Calculated properties

| Crystal | Symmetry | Theory | Remark | Formation energy per atom [eV per atom] |
|---|---|---|---|---|
| Zr2ScKO6 | Amm2 | MACE-MPA-0+D3(BJ) (machine-learned potential) | - | -3.20 |
| Ag3Cu2Cl5 | C2/m | r2SCAN | doubtful: it includes the strain energy of another functional's geometry | -0.55 |
| NbBiBa2O6 | P4/mmm | PBE | doubtful: it includes the strain energy of another functional's geometry | -2.40 |
| SRO (SrRuO3) | Imma | PBE | - | -1.78 |
| NiMo2 | Fm-3m | SevenNet-0 (machine-learned potential) | - | 0.53 |
| AlRh4Zr2As | R-3m | r2SCAN | - | -0.85 |
| Ga2CdPdSr | P4/nmm | MACE-MPA-0 (machine-learned potential) | - | -0.55 |
| Ru4GeSi3 | R3 | r2SCAN | - | -0.55 |
| AlInZn3O6 | R3m | PBEsol | - | -1.90 |
| In2TeSe | P4/mmm | PET-MAD-S 1.6 (machine-learned potential) | - | -0.16 |
| GaBNP | P3m1 | PBEsol | - | -0.48 |
| AgMnAl2 | P4/mmm | PET-OMat-S (machine-learned potential) | - | -0.19 |
| BaNbIr6Si4 | P6/mmm | LDA | doubtful: it includes the strain energy of another functional's geometry | -0.43 |
| GaAlN2 | P3m1 | MACE-MPA-0 (machine-learned potential) | - | -1.00 |
| SnAg2Cd | F-43m | LDA | doubtful: it includes the strain energy of another functional's geometry | 0.11 |
| FeCoSi4 | Imma | r2SCAN | - | -0.24 |